ThCu₂SrTe₄ in C2/m by HSEsol → formation energy -1.08 eV/atom
CsZnMoF6 in Imma by DFT (PBE) → formation energy -2.43 eV/atom